Calculated properties

Formula  Symmetry  Case  Method  Remark  Result
GdNiP  P63/mmc, no. 194  Co(Ni) defect, 1-in-12 replacement  GGA-PBEsol  -  a 3.874 Å; lattice parameter c 15.44 Å; mean dopant–neighbour distance over the 3 closest atoms 2.228 Å; relative change in volume per atom -0.053 %
(110) Nb5WMn4 surface  P4/mmm, no. 123  8.7 Å thick film  r2SCAN+rVV10  -  magnetic moment 0.57 μ_B/atom
tetragonal PbTiO3  P4mm, no. 99  As(O) defect (1-fold site), 1-in-18 replacement  GGA-PBEsol  doubtful: the moment doesn't fit the electron count, so bands are partly filled on this k-mesh  total magnetic moment per cell 0.861 μ_B; maximum local spin moment 0.234 μ_B
Ta3Nb2Au  P4/mmm  -  PET-OMAD-S (machine-learned potential)  -  Voigt–Reuss–Hill shear modulus 41.96 GPa; Hill-averaged Young's modulus 116.7 GPa; C11 211.9 GPa; C12 174.9 GPa; C13 146.9 GPa; C33 241.7 GPa